DFT results

formula; space group; system; functional; remark; result
MgCdSSe; R3m; -; r2SCAN meta-GGA; -; volume 26 Å³/atom
antiperovskite Co₃InN; -; on the lattice of Co3PdN; HSE06 hybrid DFT; -; "DOS within ~0.2 eV of E_F 0.162 states/eV per atom; spin polarization P close to the Fermi level -32.68 %; largest single-site spin moment (m_max) 1.152 μ_B"
KRbI₂O₆; Pm; -; mBEEF; -; directionally averaged hole effective mass (harmonic mean) 0.722 m₀
WMnRuAl; F-43m; -; DFT (PBEsol); without LO-TO splitting; top zone-centre optical mode 337 cm⁻¹